DFT results

A defect pair of a Mg dopant on a Zr site and a Si dopant on a Zr site (MgZr–SiZr) in baddeleyite (zirconium dioxide) (charge state -2, C1 symmetry) was studied in PBEsol at r2SCAN's lattice (remark: the structure may be metastable in r2SCAN), where its average Si–O bond length over 3 bonds to the defect Si equals 1.652 Å.